Calculated properties

alpha-LiAlH4 by hybrid DFT (HSE06) => E_form -0.2 eV/atom [measured: formation enthalpy -28.5 kcal/mol (298 K)]
HfTa2Te6 [P-31m] by r²SCAN+D4 => E_form -0.6 eV/atom
Mg3Pd4Sb [R-3m] by r²SCAN+rVV10 => E_form -0.7 eV/atom
Ag2BiCuSe4 [I-42m] by r²SCAN+rVV10 => E_form -0.1 eV/atom
rock-salt LaO [Fm-3m] by DFT (r2SCAN) => E_form -3.1 eV/atom
DyVO3 [Pnma] by r²SCAN+U => E_form -3.3 eV/atom
BiSnSe2I [Pnma] by r²SCAN+rVV10 => E_form -0.5 eV/atom
Zn4MnIn2Te8 [I-4m2] by r²SCAN+rVV10 => E_form -0.5 eV/atom